hydroxylated α-Al$_{2}$O$_{3}$ (0001) with terminal and bridging OH densities of 5.1 and 5.1 nm⁻² respectively, reaction O-H* + ZnEt2 → O-ZnEt* + C2H6 (first ligand exchange), slab area 1.37 nm² per cell
functional: r²SCAN+rVV10
remark: charges from the smooth valence density
Bader charge of the reacting H atom at the transition state: 0.47 e
Bader charge of the reacting Zn atom at the transition state: 0.90 e
Bader charge of the reacting C atom at the transition state: -0.47 e

hydroxylated α-cristobalite SiO$_{2}$(101) (4.9 OH/nm², single silanols), etch step (*O)3Si(CH3) + CF3(g) → (*O)3Si(CH2•) + CHF3(g) (CF3• taking H), supercell cross-section 1.63 nm²
functional: r²SCAN+rVV10
remark: charges from the smooth valence density
Bader charge of the reacting H atom at the transition state: 0.15 e

β-Si3N4(0001) with 6.0 NH2 and 6.0 NH per nm², reaction N-H* + N-Ti(NMe2)3* → (N)2Ti(NMe2)2* + HNMe2 (later ligand exchange; following N-H* + Ti(NMe2)4 → N-Ti(NMe2)3* + HNMe2; the grafted Ti is bonded to one NH of the surface), 1.50 nm² cell
functional: r²SCAN+rVV10
remark: charges from the smooth valence density
Bader charge of the reacting H atom at the transition state: 0.49 e
Bader charge of the reacting Ti atom at the transition state: 2.08 e

pristine monoclinic ZrO$_{2}$(001), etch step *OH + *OH → *O + H2O(g) (H2O forming from OH and a neighbouring OH; once the site has reacted with 2 HBr), 1.07 nm^2 surface supercell
functional: r²SCAN+rVV10
remark: the saddle covers only a later part of the step; the surface is metastable, as it has a lower form
Bader charge of the reacting H atom at the transition state: 0.65 e